CaPb2Br5Cl [Cm] was studied in DFT (LDA) (remark: doubtful: it includes the strain energy of another functional's geometry), where its formation energy equals -1.59 eV/atom.
Within PET-OMat-S (machine-learned potential), PdIrSi [No. 216] is found to have a formation energy of -0.61 eV/atom.
Al5RuNbTi [No. 123] was studied in DFT-r2SCAN, where its formation energy equals -0.39 eV/atom.
Within vdW-DF-cx, ScYSi [No. 129] is found to have a formation energy of -0.70 eV/atom.